At the r2SCAN+rVV10 level, a freestanding (110)-oriented film of GeO2 in the α-PbO2 structure (Pbcn, 2 cation layers thick) (indexed with a = 4.3 Å, b = 5.3 Å, c = 4.8 Å, no adsorbates) (remark: not checked against measurements) shows a σ_surf along the 4.77 Å cell vector (tension-positive convention) of -2.80 N/m, a diagonal component of the surface stress tensor perpendicular to the 4.77 Å lattice vector (tension taken as positive) of -1.73 N/m and an absolute value of the shear surface stress τxy with x parallel to the 4.77 Å lattice vector of 0.00 N/m.